Crystal; Symmetry; Functional; Remark; Result; measured
hexagonal Ca4OCl6; P6_3mc; r2SCAN; -; "ion-clamped dielectric constant 3.09; phonon contribution to the static permittivity 6.66; refractive index 1.76; birefringence Δn 0.010; optical reflectivity at photon energies below E_g 0.076; high-frequency polarizability α_∞ 23.8 Å³ per formula unit"; -
MgZrIrAl; F-43m; r2SCAN; -; "ion-clamped dielectric constant 17.5; phonon contribution to the static permittivity 18.1; refractive index 4.18; birefringence Δn 0.000; optical reflectivity at photon energies below E_g 0.377; high-frequency polarizability α_∞ 13.4 Å³ per formula unit"; -
C4H4Li2O6; C2221; r²SCAN and r²SCAN+rVV10; -; "ion-clamped dielectric constant 2.37; phonon contribution to the static permittivity 1.48; refractive index 1.54; birefringence Δn 0.096; optical reflectivity at photon energies below E_g 0.045; high-frequency polarizability α_∞ 11.1 Å³ per formula unit"; -
tetragonal perovskite TiSnO3; P4mm; r2SCAN; -; "ion-clamped dielectric constant 6.12; phonon contribution to the static permittivity 51.6; refractive index 2.47; birefringence Δn 0.002; optical reflectivity at photon energies below E_g 0.180; high-frequency polarizability α_∞ 9.98 Å³ per formula unit"; -
orthorhombic Na2Al2Si3O10·2H2O; Fdd2; r2SCAN; -; "ion-clamped dielectric constant 2.20; phonon contribution to the static permittivity 2.54; refractive index 1.48; birefringence Δn 0.012; optical reflectivity at photon energies below E_g 0.038; high-frequency polarizability α_∞ 19.1 Å³ per formula unit"; refractive index 1.48 (natrolite, at 589 nm, single value), size of the birefringence 0.012 (natrolite, single crystal, at 589 nm)
orthorhombic Sr3Cu2O5; Immm; PBEsol+U; -; "ion-clamped dielectric constant 7.46; phonon contribution to the static permittivity 7.78; refractive index 2.73; birefringence Δn 1.417; optical reflectivity at photon energies below E_g 0.215; high-frequency polarizability α_∞ 22.5 Å³ per formula unit"; -
triclinic Pb(AsF6)F; P-1; r²SCAN and r²SCAN+rVV10; -; "ion-clamped dielectric constant 2.61; phonon contribution to the static permittivity 14.0; refractive index 1.62; birefringence Δn 0.035; optical reflectivity at photon energies below E_g 0.055; high-frequency polarizability α_∞ 9.52 Å³ per formula unit"; -
tetragonal Zn2SiTe4; I-42m; HSE06; -; "ion-clamped dielectric constant 7.75; refractive index 2.78; birefringence Δn 0.034; optical reflectivity at photon energies below E_g 0.222; high-frequency polarizability α_∞ 34.5 Å³ per formula unit"; -
monoclinic Pr2NiZrO6; P2_1/c; HSE06; -; "ion-clamped dielectric constant 4.42; refractive index 2.10; birefringence Δn 0.043; optical reflectivity at photon energies below E_g 0.126; high-frequency polarizability α_∞ 16.5 Å³ per formula unit"; -
wurtzite GaN; P63mc; r2SCAN; -; "ion-clamped dielectric constant 5.42; phonon contribution to the static permittivity 4.47; refractive index 2.33; birefringence Δn 0.035; optical reflectivity at photon energies below E_g 0.159; high-frequency polarizability α_∞ 3.24 Å³ per formula unit"; electronic permittivity 5.35, refractive index 2.5 (298 K)
orthorhombic TlCdCl3 (thallium cadmium chloride); Pnma; r²SCAN and r²SCAN+rVV10; -; "ion-clamped dielectric constant 3.93; phonon contribution to the static permittivity 8.62; refractive index 1.98; birefringence Δn 0.017; optical reflectivity at photon energies below E_g 0.108; high-frequency polarizability α_∞ 15.2 Å³ per formula unit"; -
Ag2Zn3F8; C2/m; HSE06; -; "ion-clamped dielectric constant 2.40; refractive index 1.55; birefringence Δn 0.031; optical reflectivity at photon energies below E_g 0.046; high-frequency polarizability α_∞ 13.7 Å³ per formula unit"; -
NdCrO4; I41/amd; r²SCAN+U and HSE06; has imaginary modes; "ion-clamped dielectric constant 3.93; refractive index 1.98; birefringence Δn 0.185; optical reflectivity at photon energies below E_g 0.109; high-frequency polarizability α_∞ 10.1 Å³ per formula unit; wavenumber of the highest-lying longitudinal polar phonon 966 cm⁻¹"; -
Ba3SrCa2S6; C2/m; HSE06; -; "ion-clamped dielectric constant 4.40; refractive index 2.10; birefringence Δn 0.012; optical reflectivity at photon energies below E_g 0.125; high-frequency polarizability α_∞ 43.0 Å³ per formula unit"; -
orthorhombic BaYCuS3; Cmcm; HSE06; -; "ion-clamped dielectric constant 5.63; refractive index 2.37; birefringence Δn 0.131; optical reflectivity at photon energies below E_g 0.166; high-frequency polarizability α_∞ 20.1 Å³ per formula unit"; -
ZnSnP2O7; P-1; HSE06; -; "ion-clamped dielectric constant 2.93; refractive index 1.71; birefringence Δn 0.055; optical reflectivity at photon energies below E_g 0.069; high-frequency polarizability α_∞ 14.4 Å³ per formula unit"; -